Within B3LYP-D4/C-PCM, TS3 (aqueous Ga–N cleavage by HF₂⁻, GaCl₂(H₂O)-NHGa(OH)₂(H₂O) cluster model of GaN) (3 further explicit waters, etchant at 1 mol/L, a path on which the metal first binds the new group; at this point: Ga-N breaks) is found to have an interatomic distance r(Ga-N) for the bond to the departing group of 3.281 Å and an imaginary frequency magnitude of 52 cm-1.

the intermediate that forms as HCl cleaves the Ga–N bond of an aqueous GaF₂(H₂O)-NHGa(OH)₂(H₂O) cluster representing GaN (3 further explicit waters, etchant at 1 mol/L, its parts already together, a path on which the metal first binds the new group; at this point: with the bond whole and a new group other than water on the metal) was studied in B3LYP-D4/C-PCM, where its interatomic distance r(Ga-N) for the bond to the departing group equals 1.973 Å, its length of the new Ga-Cl bond equals 2.232 Å and its angle of the new bond relative to the bond to the leaving group equals 117 °.